Computed values

- CF₄ on fully dehydroxylated α-quartz SiO₂(0001), closed by siloxane bridges, not dissociated, surface concentration 0.70E14 cm-2: rev-vdW-DF2//r2SCAN+rVV10 (remark: not checked against measurements) adsorption energy E_ads (negative = exothermic) -0.16 eV